DFT results

[DFT (LDA)] wz-GaN with a cation-site Y concentration of 4.17%, stress-free, Ga46Y2N48 SQS supercell, one configuration (remark: not checked against measurements): thickness coupling coefficient kt² = 2.4 %